Simulation summary

| Compound | Symmetry | Method | Incompressibility [GPa] |
|---|---|---|---|
| TaWMo₂P₄ | Pmm2, #25 | MACE-MPA-0 (machine-learned potential) | 243 |